Simulation summary

crystal	space group	method	result
TiVGaC	P-3m1	PBEsol+DMFT at 600 K with a fixed double counting, paramagnetic	DMFT-calculated electronic gap of the paramagnet 0.0 eV; effective mass enhancement from dynamical mean-field theory 1.19; DMFT Sommerfeld coefficient per mole of formula units 4.2 mJ/(mol K²); largest DMFT instantaneous on-site magnetic moment (z component) 1.81 Bohr magnetons; largest screened local moment along one axis from paramagnetic DMFT 0.12 Bohr magnetons
Bi2Cu2Se5	P-3m1	r²SCAN+rVV10	net magnetization 0.00 μB/atom